Ba2AlSbO6 (Fm-3m, #225) / GGA-PBE / shear modulus G 89 GPa / E-modulus 222 GPa
Li2ZnSiS4 (I-4, #82) / r2SCANh / formation energy from the elements -1.20 eV/atom
NpNiB4 (neptunium nickel boride) (P4/mmm, #123) / r²SCAN / largest atomic magnetic moment 3.11 Bohr magnetons / saturation magnetization 0.00 T / absolute value of the spin polarization at E_F 0.0 % / energy by which FM order is favored over the best competing order -175 meV per magnetic atom
HfO2 (hafnia) (P63/mmc, #194) / r²SCAN / mass density 11.25 g/cm^3 / energy relative to competing phases 654 meV/atom / E_coh 7.16 eV/atom [experiment: HfO2 (monoclinic, P21/c): cohesive energy = 7.81 eV per atom (atomization enthalpy at 298 K, thermochemical cycle); HfO2 (tetragonal, P42/nmc): density = 10 g/cm³ (high-temperature form)]
AgAu2I3 (silver gold iodide) (C2/m, #12) / r2SCAN+rVV10 / mean atomic volume 31.6 Å^3/atom
defect chalcopyrite ZnGa2S4 (I-4) / HSEsol / magnetic moment per atom 0.00 μB per atom
MnReBr6 (manganese rhenium bromide) (P-31m, #162) / r2SCAN+U+rVV10 / mean atomic volume 29.3 Å^3/atom
MnFe2SiO6 (P-1) / GGA-PBE / largest atomic magnetic moment 3.61 Bohr magnetons / saturation magnetization 0.00 T / energy by which FM order is favored over the best competing order -231 meV per magnetic atom
TlCuHgSe2 (thallium copper mercury selenide) (I-4m2, #119) / r2SCAN+rVV10 / magnetic moment per atom 0.00 μB per atom
YRhP (yttrium rhodium phosphide) (Pnma, #62) / GGA-PBE / mass density 7.14 g/cm^3 / energy relative to competing phases 19 meV/atom / E_coh 5.73 eV/atom / DOS at E_F 0.59 per eV per atom
NaTlSe2 (sodium thallium selenide) (I4/mcm, #140) / HSEsol / formation energy from the elements -0.63 eV/atom
CuMg2ScS4 (P4/mmm) / r²SCAN / mass density 3.43 g/cm^3 / energy relative to competing phases 128 meV/atom / E_coh 4.35 eV/atom / DOS at E_F 0.27 per eV per atom